First-principles data

B2 Na1 S6 Tl1 in P1, #1, start: r²SCAN by GW (G0W0 from r2SCAN) → calculated bandgap energy 3.4 eV
potassium iridium hydride K$_2$IrH$_6$ in Fm$\bar{3}$m, #225 by r2SCAN → calculated bandgap energy 0.8 eV
H1 Na2 Sb1 Sr1 in I4/mcm, #140 by HSE06 → calculated bandgap energy 0.8 eV
rubidium barium cobalt fluoride RbBaCoF$_6$ in F$\bar{4}$3m, #216 by r2SCAN+U → calculated bandgap energy 3.9 eV
barium calcium zinc phosphide BaCaZnP$_2$ in Cmc2$_1$, #36 by HSE06 → calculated bandgap energy 1.2 eV
cesium thallium fluoride CsTl$_3$F$_4$ in R3m, #160 by HSE06 → calculated bandgap energy 3.7 eV
metaboric acid (HBO$_2$) in Cc, #9 by HSE06 → calculated bandgap energy 9.0 eV
NaSnBiAs2 in R3m by r2SCAN+rVV10 → calculated bandgap energy 0.0 eV